Calculated properties

r2SCAN, with a core hole predicts that Hf4KSe8 (space group R-3m, rhombohedral) (element: Se) has an average Se 3d5/2 binding energy (core-hole method) of 54.20 eV and a range of Se 3d5/2 core-level binding energies across sites of 0.14 eV.